compound, space group, case, method, remark, result
SrC2N2Se2, #15, uniaxial strain ε = -1.2% along [001], PET-MAD-S 1.6 (machine-learned potential), -, "energy relative to the unstrained cell 0.347 meV/atom; uniaxial stress, positive in tension -0.433 GPa"
Ti3NbSi2Ge2, #6, under biaxial strain of -1.5% in the (001) plane, PET-MAD-S 1.6 (machine-learned potential), -, "energy relative to the unstrained cell 4.282 meV/atom; mean in-plane stress, positive in tension -3.089 GPa"
Sc2Ca2CAs2, #187, uniaxial strain ε = +3.6% along [0001], PBEsol, -, "energy relative to the unstrained cell 8.370 meV/atom; uniaxial stress, positive in tension 3.280 GPa"
ZnMg3O4, #221, "+1% strain along [110], no Poisson relaxation", PBE, -, "energy relative to the unstrained cell 0.794 meV/atom; uniaxial stress, positive in tension 2.969 GPa"
AgRb2Sb, #63, under biaxial strain of +0.8% in the (100) plane, PET-OMat-S (machine-learned potential), -, "energy relative to the unstrained cell 0.538 meV/atom; mean in-plane stress, positive in tension 0.277 GPa"
VGaAg2Te4, #82, "+3% strain along [001], no Poisson relaxation", SevenNet-0 (machine-learned potential), -, "energy relative to the unstrained cell 4.106 meV/atom; uniaxial stress, positive in tension 1.390 GPa"
Nb5N6, #193, under biaxial strain of +1.5% in the (0001) plane, MACE-MPA-0 (machine-learned potential), -, "energy relative to the unstrained cell 8.451 meV/atom; mean in-plane stress, positive in tension 7.835 GPa"
ReTe2, #205, "ε_biax = +1.6% in the (110) plane, all other strains zero", CHGNet 0.3.0 (machine-learned potential), -, "energy relative to the unstrained cell 9.902 meV/atom; mean in-plane stress, positive in tension 4.257 GPa"
Ta2HfC3, #164, uniaxial strain ε = -0.5% along [1-100], SevenNet-0 (machine-learned potential), -, "energy relative to the unstrained cell 0.267 meV/atom; uniaxial stress, positive in tension -1.456 GPa"
Cd4CaSrSb4, #164, "ε_biax = +1% in the (0001) plane, all other strains zero", WC, doubtful: it includes the strain energy of another functional's geometry, energy relative to the unstrained cell 2.083 meV/atom
Ti2Zr3HfN6, #8, under biaxial strain of +1% in the (001) plane, PET-OMat-S (machine-learned potential), -, "energy relative to the unstrained cell 3.166 meV/atom; mean in-plane stress, positive in tension 4.473 GPa"
SiGe, #187, under biaxial strain of -1% in the (10-10) plane, Tersoff (force field), -, "energy relative to the unstrained cell 2.526 meV/atom; mean in-plane stress, positive in tension -1.927 GPa"
MnTaB4, #160, "ε_biax = +2% in the (0001) plane, all other strains zero", MACE-MPA-0 (machine-learned potential), -, "energy relative to the unstrained cell 13.93 meV/atom; mean in-plane stress, positive in tension 12.16 GPa"
PbCsBrCl2 perovskite, #123, uniaxial strain ε = +2.25% along [001], PBE, -, "energy relative to the unstrained cell 2.283 meV/atom; uniaxial stress, positive in tension 0.846 GPa; hole mass (harmonic mean over directions) 0.203 m_e"
Al3ScN4, #221, uniaxial strain ε = +2% along [110], PBEsol, -, "energy relative to the unstrained cell 5.130 meV/atom; uniaxial stress, positive in tension 8.945 GPa"
AlInPSb, #25, under biaxial strain of +1% in the (001) plane, revPBE+D3(BJ), -, "energy relative to the unstrained cell 1.334 meV/atom; mean in-plane stress, positive in tension 0.812 GPa"
GeSi2, #15, "ε_biax = -3.6% in the (001) plane, all other strains zero", Tersoff (force field), -, "energy relative to the unstrained cell 41.10 meV/atom; mean in-plane stress, positive in tension -9.432 GPa"
BiHfCl, -, "isolated sheet, in-plane εxx = εyy = +3%", PW91, doubtful, energy relative to the unstrained cell 15.19 meV/atom
wurtzite ZnO, #186, under biaxial strain of +1.5% in the (0001) plane, Tersoff (force field), -, "energy relative to the unstrained cell 3.648 meV/atom; mean in-plane stress, positive in tension 3.314 GPa"
1T-SnSe2, -, "+3.6% shear, axes [1-100] and [0001]", PBEsol+D3, -, energy relative to the unstrained cell 0.989 meV/atom; shear stress 0.356 GPa
In8N5P3, P3m1, "+3% biaxial strain in the (0001) plane, other dimensions held", PET-OMat-S+D3(BJ) (machine-learned potential), -, "energy relative to the unstrained cell 19.84 meV/atom; mean in-plane stress, positive in tension 5.190 GPa"
quartz (SiO2), #154, under biaxial strain of +1.6% in the (0001) plane, PW91, doubtful: it includes the strain energy of another functional's geometry, energy relative to the unstrained cell -6.530 meV/atom
MoSeS, #164, under biaxial strain of +1.2% in the (0001) plane, PBE+D3(BJ), -, "energy relative to the unstrained cell 3.787 meV/atom; mean in-plane stress, positive in tension 2.867 GPa"
MoWS4, -, "isolated sheet, in-plane εxx = εyy = +0.75%", Stillinger-Weber (force field), -, "energy relative to the unstrained cell 1.431 meV/atom; mean in-plane stress, positive in tension 1.056 N/m"